Simulation summary

At the r²SCAN level, an O atom (bonded to 1 In, 1 Ga and 1 Zn; 3.31 Å from the defect) at an O vacancy (charge 0; the missing O was bonded to 1 In, 1 Ga and 2 Zn; nearest metals Ga at 1.5 Å, In at 1.9 Å, Zn at 2.4 Å, Zn at 2.5 Å and Zn at 3.6 Å) in InGaZnO4 (amorphous, low density, 5.24 g/cm³) (remark: not checked against measurements; a learned potential made the glass; with the core hole its sign may differ) shows an initial-state O 1s core-level shift (CLS) from the mean O binding energy in the defect-free film of -0.35 eV and an O 1s binding energy shift in the initial-state approximation, relative to the same atom without the defect of -0.21 eV.